Calculated properties

DFT-r2SCAN predicts that a Ga atom (bonded to 4 O; 3.64 Å from the defect) at interstitial H (charge -1; as H on metal; nearest metals Zn at 1.7 Å, Zn at 1.8 Å, Ga at 2.5 Å, Zn at 3.1 Å and Ga at 3.3 Å) in gallium zinc oxide (amorphous, 1 Ga per 1 Zn) (remark: such values missed their lab check; a learned potential made the glass; usually not the lowest form at this charge) has a ⁷¹Ga quadrupole coupling constant (C_Q) of -11.4 MHz and a quadrupolar asymmetry parameter η$_{Q}$ of 0.68.

LAK on r2SCAN geometries gives a Ga atom (bonded to 4 O; 3.99 Å from the defect) at an O vacancy holding one H (charge +1; as H on metal; the missing O was bonded to 1 In, 1 Ga and 2 Zn; nearest metals Ga at 2.0 Å, Zn at 2.2 Å, Zn at 2.4 Å, In at 3.0 Å and Ga at 3.1 Å) in amorphous InGaZnO$_{4}$ (a-InGaZnO$_{4}$) (remark: such values missed their lab check; a learned potential made the glass) a ⁷¹Ga quadrupole coupling constant (C_Q) of -14.5 MHz.

HSE06 on r2SCAN geometries predicts that a Ga atom (bonded to 4 O and 1 H; to 5 O without the defect; 1.78 Å from the defect) at an O vacancy holding one H (charge -1; as H on metal; the missing O was bonded to 3 Ga; nearest metals Ga at 1.8 Å, Ga at 1.9 Å, Ga at 2.4 Å, Ga at 3.3 Å and Ga at 3.6 Å) in amorphous Ga$_{2}$O$_{3}$ (a-Ga$_{2}$O$_{3}$) (remark: such values missed their lab check; a learned potential made the glass; metals trap two of the electrons, and in HSE06 such forms are almost never as stable as charge +1) has a ⁷¹Ga quadrupole coupling constant (C_Q) of 11.1 MHz.

DFT-r2SCAN gives a Ga atom (bonded to 5 O; to 4 O without the defect; 3.42 Å from the defect) at an O vacancy (charge 0; the missing O was bonded to 2 In, 1 Ga and 1 Zn; nearest metals In at 1.5 Å, In at 1.7 Å, Ga at 2.3 Å, Zn at 2.9 Å and Ga at 3.4 Å) in amorphous In-Ga-Zn oxide (In:Ga:Zn = 3:1:2) (remark: such values missed their lab check; a learned potential made the glass; includes a lasting rearrangement of the glass) a ⁷¹Ga quadrupole coupling constant (C_Q) of 17.6 MHz and a quadrupolar asymmetry parameter η$_{Q}$ of 0.37.

HSE06 on r2SCAN geometries gives a Ga atom (bonded to 4 O; 3.52 Å from the defect) at an O vacancy holding one H (charge +1; as H on metal; the missing O was bonded to 1 In, 1 Ga and 1 Zn; nearest metals Ga at 1.7 Å, Zn at 1.9 Å, In at 2.9 Å, Zn at 3.5 Å and Ga at 3.5 Å) in amorphous In-Ga-Zn oxide (In:Ga:Zn = 1:2:1) (remark: such values missed their lab check; a learned potential made the glass; includes a lasting rearrangement of the glass) a ⁷¹Ga quadrupole coupling constant (C_Q) of 8.1 MHz.

r2SCAN with semicore states predicts that a Ga atom (bonded to 4 O at 1.83 to 1.88 Å) in amorphous In-Ga-Zn oxide (In:Ga:Zn = 3:1:1) (defect-free, quenched sample 3) (remark: such values missed their lab check; a learned potential made the glass) has a ⁷¹Ga quadrupole coupling constant (C_Q) of 13.5 MHz.

DFT-r2SCAN predicts that a Ga atom (bonded to 5 O; 3.69 Å from the defect) at interstitial H (charge +1; as a hydroxyl; nearest metals Ga at 2.4 Å, Ga at 2.6 Å, In at 2.6 Å, Ga at 2.8 Å and Ga at 2.9 Å) in amorphous phase of In-Ga-Zn-O with 1:4:1 cation stoichiometry (remark: such values missed their lab check; a learned potential made the glass; includes a lasting rearrangement of the glass) has a ⁷¹Ga quadrupole coupling constant (C_Q) of -20.8 MHz and a quadrupolar asymmetry parameter η$_{Q}$ of 0.71.

HSE06 on r2SCAN geometries gives a Ga atom (bonded to 4 O; 3.11 Å from the defect) at an O vacancy (charge 0; the missing O was bonded to 2 In and 1 Ga; nearest metals In at 1.8 Å, In at 2.3 Å, Ga at 3.0 Å, Ga at 3.1 Å and Ga at 3.3 Å) in indium gallium oxide (amorphous, 1 In per 1 Ga) (remark: such values missed their lab check; a learned potential made the glass; the sign means little, as η is near 1) a ⁷¹Ga quadrupole coupling constant (C_Q) of -13.0 MHz.

DFT-r2SCAN gives a Ga atom (bonded to 4 O; 3.34 Å from the defect) at an O vacancy holding one H (charge +1; as H on metal; the missing O was bonded to 3 In; nearest metals In at 2.1 Å, In at 2.1 Å, In at 2.6 Å, In at 3.3 Å and Zn at 3.5 Å) in amorphous phase of In-Ga-Zn-O with 2:1:2 cation stoichiometry (remark: such values missed their lab check; a learned potential made the glass) a ⁷¹Ga quadrupole coupling constant (C_Q) of -18.6 MHz and a quadrupolar asymmetry parameter η$_{Q}$ of 0.38.

HSE06 on r2SCAN geometries gives a Ga atom (bonded to 4 O at 1.86 to 1.89 Å) in gallium zinc oxide (amorphous, 2 Ga per 1 Zn) (undefected host, quenched structure no. 1) (remark: such values missed their lab check; a learned potential made the glass) a ⁷¹Ga quadrupole coupling constant (C_Q) of -13.7 MHz.

LAK on r2SCAN geometries gives a Ga atom (bonded to 4 O at 1.84 to 1.91 Å) in amorphous In-Ga-Zn oxide (In:Ga:Zn = 1:1:2) (defect-free, quenched sample 6) (remark: such values missed their lab check; a learned potential made the glass) a ⁷¹Ga quadrupole coupling constant (C_Q) of 6.2 MHz.

LAK on r2SCAN geometries gives a Ga atom (bonded to 5 O; to 6 O without the defect; 2.42 Å from the defect) at an O vacancy holding one H (charge +1; as H on metal; the missing O was bonded to 1 In and 3 Ga; nearest metals Ga at 2.1 Å, Ga at 2.1 Å, In at 2.2 Å, Ga at 2.4 Å and Ga at 3.2 Å) in indium gallium oxide (amorphous, 1 In per 2 Ga) (remark: such values missed their lab check; a learned potential made the glass) a ⁷¹Ga quadrupole coupling constant (C_Q) of -19.7 MHz.

LAK on r2SCAN geometries gives a Ga atom (neighbours O at 1.81, 1.83 and 1.88 Å; H at 1.56 Å; nearest metal Ga at 3.02 Å; 1.56 Å from the defect) at an O vacancy holding one H (charge +1; as H on metal; the missing O was bonded to 2 Ga and 1 Zn; nearest metals Ga at 1.7 Å, Zn at 1.9 Å, Ga at 2.1 Å, Ga at 2.9 Å and In at 3.5 Å) in amorphous phase of In-Ga-Zn-O with 1:3:2 cation stoichiometry (remark: such values missed their lab check; a learned potential made the glass) a ⁷¹Ga quadrupole coupling constant (C_Q) of -15.0 MHz and a quadrupolar asymmetry parameter η$_{Q}$ of 0.71.

LAK on r2SCAN geometries predicts that a Ga atom (bonded to 4 O at 1.82 to 1.84 Å) in amorphous In-Ga oxide (In:Ga = 1:5) (defect-free, quenched sample 2) (remark: such values missed their lab check; a learned potential made the glass) has a ⁷¹Ga quadrupole coupling constant (C_Q) of 12.5 MHz.

DFT-r2SCAN gives a Ga atom (bonded to 4 O; 3.78 Å from the defect) at interstitial H (charge -1; as H on metal; nearest metals Zn at 1.6 Å, In at 2.3 Å, In at 2.6 Å, Ga at 3.4 Å and In at 3.6 Å) in amorphous phase of In-Ga-Zn-O with 2:2:1 cation stoichiometry (remark: such values missed their lab check; a learned potential made the glass; usually not the lowest form at this charge) a ⁷¹Ga quadrupole coupling constant (C_Q) of 16.7 MHz and a quadrupolar asymmetry parameter η$_{Q}$ of 0.40.

DFT-r2SCAN gives a Ga atom (bonded to 4 O; 2.63 Å from the defect) at interstitial H (charge -1; as a hydroxyl; nearest metals Zn at 2.5 Å, Ga at 2.6 Å, In at 2.8 Å, In at 2.9 Å and In at 3.0 Å) in amorphous phase of In-Ga-Zn-O with 2:3:1 cation stoichiometry (remark: such values missed their lab check; a learned potential made the glass; metals trap two of the electrons, and in HSE06 such forms are almost never as stable as charge +1; includes a lasting rearrangement of the glass; the sign means little, as η is near 1) a ⁷¹Ga quadrupole coupling constant (C_Q) of -19.9 MHz and a quadrupolar asymmetry parameter η$_{Q}$ of 0.98.